When an atomically thin sheet of I₂OTh (#160) (1 layer thick) is calculated with r²SCAN+D3(BJ)-ATM, the cleavage energy is 0.20 J/m2. We ran GGA-PBEsol on a slab model of the (11-20) surface of CuNbPt (around 9 angstroms thick, outermost copper swapped out for nickel) and found that its density of states within about 0.2 eV of the Fermi level is 0.880 states/eV per atom. When a V_Se⁰ center (site 1 of 4) in Ga₃In₅Se₄Te₄ (#8) (48-atom supercell, referenced to the pure elements) is calculated with optB88-vdW (remark: doubtful: it includes the strain energy of another functional's geometry), the defect formation energy is 1.96 eV. When a Co_Ca center in cubic CaF₂ (1/8 substitution) is calculated with DFT-LDA, the theoretical widest gap near the Fermi level is 2.164 eV and the theoretical gap between filled and empty levels is 1.104 eV. In experiments on undoped CaF2 (Fm-3m), the band gap is 11.6 eV (band edge from absorption shoulder above the 11.2 eV exciton peak, VUV optical spectroscopy). When Ge substituting for V (5-fold site) in LiV3O8 (P21/m) (1 in 12) is calculated with r²SCAN, the net spin moment of the cell is 1 μB and the largest spin moment on one atom is 0.795 μB. When a Ti_Zr center in fcc Zr (1/27 substitution) is calculated with r²SCAN, the density of states within about 0.4 eV of the Fermi level is 1.407 states/eV per atom. When the (001) face of OTi₃Zn₂ (#213) (10.1 Å thin film) is calculated with GGA-PBEsol, the work function is 3.75 eV. We ran r²SCAN on the (010) face of AuBaScSe₃ (#11) (6.1 Å thin film) and found that its theoretical band gap is 1.23 eV. When the (110) surface of Tl2Cu2SnSe4 (Fmm2) (16.0 Å film) is calculated with HISS (remark: doubtful: the cells may differ in a second way, such as a distortion that only some of them made, so their differences needn't come from the stated change), the theoretical band gap is 1.69 eV. We ran PET-MAD-S 1.6 (machine-learned potential) on C₄Ge₄Si₃Sn₅ (#8) and found that its bulk modulus is 93 GPa. When an As_Sn center in 4H-S₂Sn (#186) (1/8 substitution) is calculated with DFT-LDA (remark: doubtful), the net spin moment of the cell is 0.001 μB and the largest spin moment on one atom is 0.000 μB. When the (10-10) face of CdS₃Zn₂ (#157) (5.8 Å thin film) is calculated with HSE, the electron affinity is 3.29 eV.